{"formula": "Al2MnTi", "sg": "P4/mmm", "case": "neutral Al antisite on the Mn site, 32-atom cell", "xc": "r2SCAN meta-GGA", "mean outward shift of the defect site's first shell of neighbours [Å]": 0.017, "largest shift of a host atom [Å]": 0.084}
{"formula": "TiTaWRu", "sg": "P4mm", "case": "(110) surface, 17.7 Å film", "xc": "r²SCAN+rVV10", "density of states within about 0.2 eV of the Fermi level [states/eV per atom]": 0.738}
{"formula": "Sc4HfN4", "sg": "I4/m", "case": "Ta substituting for Hf, 1 in 4", "xc": "DFT (PBEsol)", "density of states within about 0.4 eV of the Fermi level [states/eV per atom]": 0.342}
{"formula": "PtCo2(100) slab", "sg": "Pnma", "case": "10.3 Å film", "xc": "HSE06 hybrid DFT", "remark": "doubtful: the cells may be in different spin or electronic states, so their differences needn't come from the stated change", "density of states within about 0.2 eV of the Fermi level [states/eV per atom]": 0.286, "spin polarisation near the Fermi level [%]": -2.45, "largest spin moment on one atom [μB]": 2.384}
{"formula": "AlCr4Nb5", "sg": "P4/mmm", "case": "neutral Al antisite on the Nb site (8-fold site), 40-atom cell", "xc": "DFT (PBEsol)", "density of states within about 0.4 eV of the Fermi level [states/eV per atom]": 0.992, "spin polarisation near the Fermi level [%]": -7.07, "net spin moment of the cell [μB]": 4.16, "largest spin moment on one atom [μB]": 0.561}
{"formula": "Hf3S3Se2Te", "sg": "P3m1", "case": "neutral S antisite on the Te site, 36-atom cell, from the pure elements", "xc": "mBEEF", "remark": "doubtful: it includes the strain energy of another functional's geometry", "defect formation energy [eV]": -1.37}
{"formula": "La2PtAs2", "sg": "P63/mmc", "case": "(10-10) surface, 3.8 Å film", "xc": "PET-OMat-S (machine-learned potential)", "surface energy [J/m²]": 1.04}
{"formula": "Cu3NiCo", "sg": "Imm2", "xc": "HSE06 hybrid DFT", "density of states within about 0.4 eV of the Fermi level [states/eV per atom]": 0.274, "spin polarisation near the Fermi level [%]": -18.65, "largest spin moment on one atom [μB]": 2.245}
{"formula": "sodium aurate (NaAuO2)", "sg": "P21/m", "case": "Li at the Na position, 1 in 8", "xc": "DFT (PBEsol)", "lattice constant a [Å]": 3.559, "lattice constant b [Å]": 5.871, "lattice constant c [Å]": 5.858, "mean distance from the doped site to its 6 nearest neighbours [Å]": 2.397, "change in volume per atom [%]": -1.948}
{"formula": "GaAu4Hf", "case": "(100)-oriented slab, about 7 Å thick ({110} on the underlying tetragonal axes), with Ag for the outermost Au", "xc": "DFT-LDA", "density of states within about 0.2 eV of the Fermi level [states/eV per atom]": 0.526}
{"formula": "RbNa4I5", "sg": "C2/m", "case": "neutral I-on-Na antisite (site 1 of 2), 30-atom cell", "xc": "r2SCAN meta-GGA", "calculated widest gap near the Fermi level [eV]": 2.298, "calculated gap between filled and empty levels [eV]": 1.736}
{"formula": "SnAuPd2Sb", "sg": "P3m1", "case": "Pb at the Sn position, 1 in 6", "xc": "r²SCAN+rVV10+SOC", "remark": "doubtful: it includes the strain energy of another functional's geometry", "substitution energy [eV]": 0.58}